DFT results

| compound | space group | functional | result |
|---|---|---|---|
| LaRhTiO6 | C2 | DFT (r2SCAN) | TCW 13 K |
| Bi2NiRuO6 | P21/c | DFT (r2SCAN) | TCW -152 K |
| V5Mo4Ni | P4/mmm | DFT (r2SCAN) | TCW 210 K |
| MgCoSb | R-3m | DFT (r2SCAN) | TCW -222 K |
| ordered Zr0.5Ti1.5Sb | Pmc21 | DFT (r2SCAN) | TCW -81 K; velocity of the slowest spin waves 58 km s⁻¹ |
| Ti3Mn3SiAs2 | P-62m | DFT (r2SCAN) | TCW 201 K |
| Y2Fe2O7 | Fd-3m | DFT (r2SCAN) | TCW 57 K |
| CaMn2HfO6 | R3 | DFT (r2SCAN) | TCW 141 K |